First-principles data

r2SCAN+rVV10 predicts that tetragonal Hg₂GeTe₄ [#82] has an elastic shear modulus of 16 GPa and a Young's modulus of 42 GPa.
r2SCAN+rVV10 gives orthorhombic LiCdBi [#62] an elastic shear modulus of 10 GPa and a Young's modulus of 26 GPa.
r²SCAN predicts that rhombohedral AlSi₄C₄N [#160] has an elastic shear modulus of 182 GPa and a Young's modulus of 429 GPa.
r²SCAN predicts that Sc3Ti5Ni8 [Pm-3m] has an elastic shear modulus of 26 GPa and a Young's modulus of 74 GPa.